With isotropic Eliashberg theory in r2SCAN, we obtain for Ir4Si5 [P21/m, #11] a superconducting temperature by isotropic Eliashberg theory of 0.0 K.
With isotropic Eliashberg theory in PBEsol, we obtain for Mo3C2 [C2/m] a superconducting temperature by isotropic Eliashberg theory of 15.5 K. In experiments on Mo3C2 (complex hexagonal, P63/mmc), the superconducting temperature is 9 K (transition midpoint, quenched, sensitive to quench severity).
With isotropic Eliashberg theory in r2SCAN, we obtain for Ag2Pd6P [Fm-3m, #225] a superconducting temperature by isotropic Eliashberg theory of 0.0 K.
With isotropic Eliashberg theory in r2SCAN, we obtain for Mo2NbTi3C6 [C2/m, #12] a superconducting temperature by isotropic Eliashberg theory of 13.1 K.
Calculations on Al3Ni2La5 [Cmcm, #63] with isotropic Eliashberg theory in r2SCAN yield a superconducting temperature by isotropic Eliashberg theory of 4.5 K.
Calculations on BaMg3Zn2 [P6/mmm] (spin-orbit: if heavy) with isotropic Eliashberg theory in r2SCAN yield a superconducting temperature by isotropic Eliashberg theory of 1.1 K.
Calculations on Ag4Mg2Sr [I4/mmm, #139] with isotropic Eliashberg theory in r2SCAN yield a superconducting temperature by isotropic Eliashberg theory of 0.0 K.
With Eliashberg theory (on r2SCAN's linear response, with PBEsol's spin-orbit correction), we obtain for Nb6Ta2O [I4/mmm, #139] (spin-orbit: if heavy) a superconducting temperature by isotropic Eliashberg theory of 2.0 K, a superconducting temperature by anisotropic Eliashberg theory in r2SCAN, with any correction for spin-orbit coupling of 2.2 K, an electron-phonon coupling λ of 0.55, a logarithmic mean energy of the phonons that couple in r2SCAN, with any correction for spin-orbit coupling of 16.7 meV, a Sommerfeld coefficient γ in r2SCAN, with any correction for spin-orbit coupling of 27.03 mJ/(mol K²) and a London penetration depth without defects in r2SCAN, with any correction for spin-orbit coupling of 50 nm.
With isotropic Eliashberg theory in PBEsol, we obtain for Zr7N6H2 [R-3m, #166] a superconducting temperature by isotropic Eliashberg theory of 3.3 K.
With isotropic Eliashberg theory in r2SCAN, we obtain for Sc4CON2 [P4/mmm, #123] (spin-orbit: if heavy) a superconducting temperature by isotropic Eliashberg theory of 0.0 K.
With isotropic Eliashberg theory in r2SCAN, we obtain for ReV5Si2 [P-4m2, #115] a superconducting temperature by isotropic Eliashberg theory of 0.0 K.
With Eliashberg theory (on r2SCAN's linear response, with PBEsol's spin-orbit correction), we obtain for Pb5Ca [Cmmm, #65] (spin-orbit: if heavy) a superconducting temperature by isotropic Eliashberg theory of 6.2 K, a superconducting temperature by anisotropic Eliashberg theory in r2SCAN, with any correction for spin-orbit coupling of 6.3 K, an electron-phonon coupling λ of 1.83, a logarithmic mean energy of the phonons that couple in r2SCAN, with any correction for spin-orbit coupling of 3.9 meV, a Sommerfeld coefficient γ in r2SCAN, with any correction for spin-orbit coupling of 19.71 mJ/(mol K²) and a London penetration depth without defects in r2SCAN, with any correction for spin-orbit coupling of 77 nm.
With isotropic Eliashberg theory in r2SCAN, we obtain for hcp Zr a superconducting temperature by isotropic Eliashberg theory of 1.4 K. In experiments on it, the superconducting temperature is 0.546 K (magnetic).
Calculations on W5Si3 [I4/mcm] (spin-orbit: if heavy) with Eliashberg theory (on r2SCAN's linear response, with PBEsol's spin-orbit correction) yield a superconducting temperature by isotropic Eliashberg theory of 2.7 K, a superconducting temperature by anisotropic Eliashberg theory in r2SCAN, with any correction for spin-orbit coupling of 2.7 K, an electron-phonon coupling λ of 0.59, a logarithmic mean energy of the phonons that couple in r2SCAN, with any correction for spin-orbit coupling of 16.4 meV, a Sommerfeld coefficient γ in r2SCAN, with any correction for spin-orbit coupling of 13.35 mJ/(mol K²) and a London penetration depth without defects in r2SCAN, with any correction for spin-orbit coupling of 76 nm. In the lab, W5Si3 (I4/mcm) shows a superconducting temperature of 2.84 K.
Calculations on Mo4N2H [P-3m1] (spin-orbit: if heavy) with isotropic Eliashberg theory in r2SCAN yield a superconducting temperature by isotropic Eliashberg theory of 0.4 K.
With isotropic Eliashberg theory in r2SCAN, we obtain for Ti3ZnO [Cmcm] a superconducting temperature by isotropic Eliashberg theory of 0.6 K.
Calculations on RuMg3Y2 [P4/mmm, #123] (spin-orbit: if heavy) with isotropic Eliashberg theory in r2SCAN yield a superconducting temperature by isotropic Eliashberg theory of 0.0 K.
With Eliashberg theory (on r2SCAN's linear response, with PBEsol's spin-orbit correction), we obtain for TaTi4N3 [R-3m, #166] (spin-orbit: if heavy) a superconducting temperature by isotropic Eliashberg theory of 0.4 K, a superconducting temperature by anisotropic Eliashberg theory in r2SCAN, with any correction for spin-orbit coupling of 0.4 K, an electron-phonon coupling λ of 0.40, a logarithmic mean energy of the phonons that couple in r2SCAN, with any correction for spin-orbit coupling of 24.1 meV, a Sommerfeld coefficient γ in r2SCAN, with any correction for spin-orbit coupling of 9.82 mJ/(mol K²) and a London penetration depth without defects in r2SCAN, with any correction for spin-orbit coupling of 68 nm.
Calculations on rock-salt ScSe [Fm-3m, #225] (spin-orbit: if heavy) with isotropic Eliashberg theory in r2SCAN yield a superconducting temperature by isotropic Eliashberg theory of 10.1 K.
With isotropic Eliashberg theory in r2SCAN, we obtain for In11S16 [P-4m2, #115] a superconducting temperature by isotropic Eliashberg theory of 1.1 K.
Calculations on Zr2Sc [Cmcm, #63] (spin-orbit: if heavy) with isotropic Eliashberg theory in r2SCAN yield a superconducting temperature by isotropic Eliashberg theory of 6.2 K.
With Eliashberg theory (on r2SCAN's linear response, with PBEsol's spin-orbit correction), we obtain for ScGe3Te6 [P312, #149] (spin-orbit: if heavy) a superconducting temperature by isotropic Eliashberg theory of 1.9 K, a superconducting temperature by anisotropic Eliashberg theory in r2SCAN, with any correction for spin-orbit coupling of 2.1 K, an electron-phonon coupling λ of 0.63, a logarithmic mean energy of the phonons that couple in r2SCAN, with any correction for spin-orbit coupling of 9.3 meV, a Sommerfeld coefficient γ in r2SCAN, with any correction for spin-orbit coupling of 22.16 mJ/(mol K²) and a London penetration depth without defects in r2SCAN, with any correction for spin-orbit coupling of 132 nm.
With isotropic Eliashberg theory in r2SCAN, we obtain for La3YSi8 [P-4m2] (spin-orbit: if heavy) a superconducting temperature by isotropic Eliashberg theory of 2.5 K.
With isotropic Eliashberg theory in r2SCAN, we obtain for ZrN [R-3m, #166] (spin-orbit: if heavy) a superconducting temperature by isotropic Eliashberg theory of 6.7 K. Measurements on ZrN (Fm-3m) find a superconducting temperature of 11 K.